[HSE06 ΔSCF on r2SCAN+rVV10 geometries] hydroxylated (-111) surface of monoclinic HfO2 with 2.3 terminal and 2.3 bridging OH groups per nm², surface O atom (bonded to 3 Hf, and to Sn of the adsorbate; 1.1 Å below the adsorbate-free surface's top heavy atom) beside reacted Sn(NMe2)4 (turned into C8H25N4Sn (with H from the slab, on Hf and O)), surface concentration Γ = 0.76 nm⁻² (remark: its lab check passed, but had no case like this; other products may be lower): core-level O 1s binding energy (from the vacuum level of the adsorbate-free surface, calibrated to one measured line) = 535.28 eV, core-level O 1s binding-energy shift (relative to the substrate's own line) = 0.09 eV
[HSE06 ΔSCF on r2SCAN+rVV10 geometries] am-Al2O3 with a surface OH concentration of 7.2 per nm², surface O atom (bonded to 3 Al, and to Ti of the adsorbate; 2.2 Å below the adsorbate-free surface's top heavy atom) beside intact adsorbed Ti(OMe)4, surface concentration Γ = 0.90 nm⁻² (remark: its lab check passed, but had no case like this; one small patch, and a learned potential made the glass; the surface is metastable, as it has a lower form): core-level O 1s binding energy (from the vacuum level of the adsorbate-free surface, calibrated to one measured line) = 536.79 eV, core-level O 1s binding-energy shift (relative to the substrate's own line) = 0.80 eV